Calculated properties

[PBEsol] Cs2NaSbO4 (space group I-4): cell volume per atom = 21 Å³/atom
[PBEsol] Al₃CuIrNiY₃ (space group P-62m, no. 189): cell volume per atom = 19 Å³/atom
[HSEsol] GeNiTi half-Heusler: cell volume per atom = 14 Å³/atom
[HSE12] NiPdZr₄ (space group I422, no. 97): cell volume per atom = 19 Å³/atom